Calculated properties

Task: estimate the MS-PBEl result for Rh4LiSn7 [Imma] (far pair).
Answer: density of states within about 0.4 eV of the Fermi level 0.411 states/eV per atom

Q: What does MS-PBEl give for Pt3Sn2 [Cmcm]?
A: The density of states within about 0.4 eV of the Fermi level is 0.392 states/eV per atom.